DFT results

| compound | system | method | remark | result |
|---|---|---|---|---|
| amorphous phase of In-Ga-Zn-O with 1:1:4 cation stoichiometry | Zn atom (bonded to 4 O at 1.89 to 2.03 Å), defect-free, melt-quenched sample 6 | r2SCAN | such values missed their lab check; a learned potential made the glass | quadrupole coupling C_Q of ⁶⁷Zn -18.6 MHz; field-gradient asymmetry η 0.78 |
| Ir in place of one Si atom 3.1 Å below the Ni-terminated δ-Ni2Si(100) surface | axes b < a < c | RPBE on rescaled rev-vdW-DF2 geometries | the same calculation in rev-vdW-DF2 missed its lab check on pure metals; a whole plane shifted sideways, so it may depend on the slab's size | segregation energy (from the like site 3.5 Å deep, negative if this site is favored) -0.19 eV |
| the reaction SiH2Br* → SiHBr* + H* on Si-terminated Mo5Si3(110) | - | harmonic transition-state theory on optB88-vdW//rev-vdW-DF2 | the same calculation in rev-vdW-DF2 missed its lab check on barriers | log10 of the forward rate constant in s⁻¹ (200 °C) 5.7; log10 of the forward rate constant in s⁻¹ (300 °C) 7.0; log10 of the forward rate constant in s⁻¹ (400 °C) 8.0; log10 of the backward rate constant in s⁻¹ (300 °C, per site at unit coverages) 5.9 |
| reaction Ru(dmpd)2* → Ru(dmpd)* + dmpd* on Ru(10-11) | dmpd: 2,4-dimethylpentadienyl | harmonic transition-state theory on RPBE//rev-vdW-DF2 | the path may rise further; only an estimate, as no saddle converged | log10 of the backward rate constant in s⁻¹ (300 °C, per site at unit coverages) -16.2; log10 of the reaction probability per collision from the gas (300 °C) -13.3 |